DFT results

With DFT (PBEsol), we obtain for TiZrSn2O6 (Pmm2, #25) a formation energy of -2.45 eV per atom.

Calculations on WNbS3Te (P3m1, #156) with PBE+D3(BJ) yield a formation energy of -0.80 eV per atom.

With DFT (r2SCAN), we obtain for Mo2Re2S3Te5 (Pm, #6) (remark: doubtful: it includes the strain energy of another functional's geometry) a formation energy of -0.33 eV per atom.

With DFT (PBE), we obtain for PdMgF4 (Cmmm, #65) a formation energy of -2.22 eV per atom.

With PBE+D3(BJ), we obtain for fluorite-type SrCl2 (Fm-3m) (started as Pbcn) a formation energy of -2.65 eV per atom. Experiment gives SrCl2 (Fm-3m) a formation enthalpy of -829 kJ/mol (298 K).

With DFT (PBEsol), we obtain for Na2HgI4 (I-4) a formation energy of -0.98 eV per atom.

Calculations on MoCr7N8 (Cm, #8) with MACE-MPA-0 (machine-learned potential) yield a formation energy of -0.46 eV per atom.

Calculations on gallium antimonide (Cmcm, #63) with PBE+D3(BJ) yield a formation energy of -0.01 eV per atom. In the lab, GaSb (F-43m) shows a formation enthalpy of -41.8 kJ/mol (298 K).